tetragonal AlAu2InPd2Ti2 (P-4m2, No. 115), neutral antisite Au on the In sublattice (Au_In), supercell size: 32 atoms, reference: pure elements by BEEF-vdW (remark: doubtful: it includes the strain energy of another functional's geometry) → defect formation enthalpy ΔHf 0.1 eV
Cr2PdTe6 (P-31m), sheet, 1 layer by vdW-DF-C09 → magnetic moment 0.6 μ_B/atom
CuPN2 (I-42d), Pd substituting for Cu, 1 in 16 by mBEEF → net μ_spin per cell 1 Bohr magnetons, largest local spin magnetic moment μ_spin 0.632 Bohr magnetons
tetragonal B2Ta3 (P4/mbm, No. 127) by GGA-PBEsol → DOS within ~0.4 eV of EF 0.280 states/eV per atom